Crystal  Symmetry  Case  Functional  Calculated VBM–CBM gap [eV]
ordered Rb0.5Li0.5TaO3  Fm-3m  2.5 GPa  AM05  2.21